DFT results

Calculations on a neutral Y-on-In antisite defect ($\mathrm{Y_{In}}$) in tetragonal Y$_{4}$In$_{2}$O [I4/mmm] (35-atom cell) with DFT (r2SCAN) yield a N(E) within ~0.4 eV of E$_{F}$ of 0.608 states/eV per atom. Calculations on P incorporated on the C sublattice ($\mathrm{P_{C}}$) (site 1 of 2) in hexagonal Nb$_{4}$AlC$_{3}$ [P6$_{3}$/mmc] (16.7% P) with DFT-PBEsol yield a N(E) within ~0.4 eV of E$_{F}$ of 0.415 states/eV per atom. With DFT (r2SCAN), we obtain for Zn incorporated on the Ir sublattice ($\mathrm{Zn_{Ir}}$) (site 2 of 3) in tetragonal Ir$_{3}$Co$_{4}$Pt [P4mm] (16.7% Zn) (remark: doubtful: it relaxed to a cell whose proportions differ from the given one's by over 8%) a N(E) within ~0.4 eV of E$_{F}$ of 1.033 states/eV per atom, an electron spin polarization in an energy window around E$_{F}$ of -34.40 %, a total magnetic moment per cell of 19.59 μB and a highest spin magnetic moment among all atomic sites of 2.095 μB. Calculations on Ta incorporated on the Ge sublattice ($\mathrm{Ta_{Ge}}$) (7-fold site) in orthorhombic Pt$_{3}$Ge$_{2}$ [Cmcm] (1 in 12) with DFT (r2SCAN) yield a N(E) within ~0.4 eV of E$_{F}$ of 0.357 states/eV per atom. Calculations on monoclinic Pt$_{7}$Cu$_{5}$ [C2/m] with WC yield a N(E) within ~0.4 eV of E$_{F}$ of 0.913 states/eV per atom. With DFT (LDA), we obtain for TaW3SSe7 [Cm] (remark: doubtful: the cell's symmetry or starting geometry may have kept it from a lower structure) a N(E) within ~0.4 eV of E$_{F}$ of 0.278 states/eV per atom. Calculations on As substituting for Sb in Ba6PtSb2 [P31m] (1 in 6) with HISS yield a N(E) within ~0.4 eV of E$_{F}$ of 0.673 states/eV per atom. With DFT-PBEsol, we obtain for monoclinic LuWO$_{4}$ [C2/c] a N(E) within ~0.4 eV of E$_{F}$ of 0.471 states/eV per atom. Calculations on S incorporated on the Se sublattice ($\mathrm{S_{Se}}$) in rhombohedral Pd$_{3}$Se$_{2}$ [R3] (1 in 14) with DFT (r2SCAN) yield a N(E) within ~0.4 eV of E$_{F}$ of 0.380 states/eV per atom. With DFT-PBEsol, we obtain for a neutral C-on-B antisite in NpB2C [R-3m] (24-atom cell) a N(E) within ~0.4 eV of E$_{F}$ of 1.276 states/eV per atom, an electron spin polarization in an energy window around E$_{F}$ of 70.34 %, a total magnetic moment per cell of 18.75 μB and a highest spin magnetic moment among all atomic sites of 2.823 μB. With r2SCAN+SOC, we obtain for a neutral Sr-site vacancy ($\mathrm{V_{Sr}}$) in tetragonal SrCuGaN [P4/nmm] (32-atom cell) a N(E) within ~0.4 eV of E$_{F}$ of 0.225 states/eV per atom. With DFT-PBEsol, we obtain for tetragonal CrPt$_{2}$Al [P4/mmm] a N(E) within ~0.4 eV of E$_{F}$ of 0.593 states/eV per atom, an electron spin polarization in an energy window around E$_{F}$ of 41.13 % and a highest spin magnetic moment among all atomic sites of 3.112 μB. With HSEsol, we obtain for orthorhombic BaZn$_{2}$Al$_{5}$ [Immm] a N(E) within ~0.4 eV of E$_{F}$ of 0.234 states/eV per atom. With AM05, we obtain for tetragonal Ti$_{5}$TaIr$_{2}$ [P$\bar{4}$m2] a N(E) within ~0.4 eV of E$_{F}$ of 1.183 states/eV per atom. Calculations on orthorhombic NiCu$_{3}$Al$_{4}$ [Cmmm] with DFT-PBEsol yield a N(E) within ~0.4 eV of E$_{F}$ of 0.209 states/eV per atom. Calculations on Ta substituting for Ca in Ca6YSe8 [I4/mmm] (1 in 12) with HISS yield a N(E) within ~0.4 eV of E$_{F}$ of 0.107 states/eV per atom. With hybrid DFT (HSE06), we obtain for hexagonal Lu$_{3}$NiGa$_{2}$In$_{3}$ [P$\bar{6}$2m] a N(E) within ~0.4 eV of E$_{F}$ of 0.215 states/eV per atom. Calculations on N incorporated on the C sublattice ($\mathrm{N_{C}}$) (site 3 of 4) in monoclinic Si$_{2}$C [Cm] (25% N) with DFT (LDA) yield a N(E) within ~0.4 eV of E$_{F}$ of 0.131 states/eV per atom. With DFT-PBEsol, we obtain for In incorporated on the vanadium sublattice ($\mathrm{In_{V}}$) in hexagonal VS [P$\bar{6}$m2] (1 in 18) a N(E) within ~0.4 eV of E$_{F}$ of 0.726 states/eV per atom. Calculations on Zn substituting for Cu in CuHfP2 [P4/nmm] (1 in 8) with hybrid DFT (HSE06) yield a N(E) within ~0.4 eV of E$_{F}$ of 0.244 states/eV per atom. With DFT (LDA), we obtain for Pd incorporated on the Ir sublattice ($\mathrm{Pd_{Ir}}$) in hexagonal Y$_{3}$Ir$_{2}$RhZn$_{3}$ [P$\bar{6}$2m] (16.7% Pd) a N(E) within ~0.4 eV of E$_{F}$ of 0.523 states/eV per atom. Calculations on Sn substituting for Mg (next to 4 Mg and 4 Zr) in Mg2ZrRh [F-43m] (1 in 16) with LDA (VWN) yield a N(E) within ~0.4 eV of E$_{F}$ of 0.764 states/eV per atom. With DFT (LDA), we obtain for cubic Nb$_{2}$VMo [F$\bar{4}$3m] a N(E) within ~0.4 eV of E$_{F}$ of 1.226 states/eV per atom. Calculations on tetragonal PdNi$_{2}$Si$_{3}$ [P4mm] with r2SCAN+SOC yield a N(E) within ~0.4 eV of E$_{F}$ of 0.284 states/eV per atom.